First-principles data

We ran r2SCAN ΔSCF on HSE06 geometries on a Si atom (bonded to 1 N at 1.75 Å and 3 C at 1.85 to 1.96 Å; 3.0 Å from the defect's centre; 2.2 Å into the 4H-SiC from the interface) at interstitial H (charge +1; 4.8 Å into the 4H-SiC from the interface) in a stack of nitrided SiO2/4H-SiC(11-20) (remark: atoms' shifts narrowly missed their lab check; one small model of the interface; the frozen core made Si's shifts 12% too large in test molecules) and found that its Si 2p CLS vs. the mean BE inside defect-free 4H-SiC is 1.52 eV.

When a Si atom (bonded to 3 O at 1.65 to 1.66 Å and 1 Si at 2.42 Å; 1.4 Å from the defect's centre; 5.2 Å into the amorphous SiO2 from the interface) at an O vacancy (charge 0; 6.2 Å into the amorphous SiO2 from the interface) in a stack of amorphous SiO2 with a monoclinic HfO2(001) overlayer is calculated with HSE06 ΔSCF (remark: atoms' shifts narrowly missed their lab check; one small model of the interface; the frozen core made Si's shifts 12% too large in test molecules), the core-level shift (CLS) of Si 2p from its mean binding energy inside the pristine (defect-free) amorphous SiO2 is -0.50 eV.